Q: What does ωB97M-V/C-PCM//B3LYP-D4 give for aqueous-phase Cl2 oxidation of the Ge-H bond in the GeH(GeH3)2-H cluster model of Ge (3 additional explicit water molecules, 1 M etchant, single-step oxidation) (remark: this method missed its lab check; rough, as its top isn't a saddle; ωB97M-V's barriers for Ge and SiGe are far above those from measured etch rates)?
A: The activation free energy at 25 °C (largest rise from the reactants or any earlier minimum) is 44.1 kJ mol⁻¹ and the log10 of the reaction rate per bond in 1/s from the Eyring equation at 25 °C with 1 M etchant is 5.1.

Q: What does PBE0-D3(BJ)/SMD//B3LYP-D4 give for the aqueous cleavage of the Si-O bond of Si(NH2)2(OH)-OSiH3 (a cluster model of silicon oxynitride) by two HF (3 further explicit waters, etchant at 1 mol/L, its parts already together, associative path) (remark: this method missed its lab check; probably overstates the barrier, as another protonated group would leave first)?
A: The Δ‡G at 25 °C (greatest increase from the reactants or any preceding local minimum, counting those off the path) is 82.3 kJ mol⁻¹ and the log10 of the pseudo-first-order Eyring rate constant per bond in s⁻¹ at 25 °C and 1 mol/L preassociated etchant is -1.6.

Q: What does PBE0-D3(BJ)/SMD//B3LYP-D4 give for the H3O⁺-assisted cleavage of the Si–N bond of Si(NHSiH3)F2-NHSiH3 (a Si3N4 model cluster) by H3PO4 in water (3 extra explicit H2O, [preassociated etchant] = 1 M, associative alternative to the lowest-energy path found) (remark: this method missed its lab check; ωB97M-V's Si-N barriers are far below those from measured etch rates)?
A: The activation free energy at 25 °C (largest rise from the reactants or any earlier minimum) is 55.9 kJ mol⁻¹.

Q: What does PBE0-D3(BJ)/SMD//B3LYP-D4 give for the splitting of Ge(OH)3-OSiH3 (model cluster for the oxide of SiGe) at its Ge–O bond with OH⁻ as the etchant in aqueous medium (microsolvated by 6 extra waters, 1 mol/L etchant, associative route) (remark: this method missed its lab check)?
A: The activation free energy at 25 °C (largest rise from the reactants or any earlier minimum) is 31.8 kJ mol⁻¹ and the log10 of the reaction rate per bond in 1/s from the Eyring equation at 25 °C with 1 M etchant is 7.2.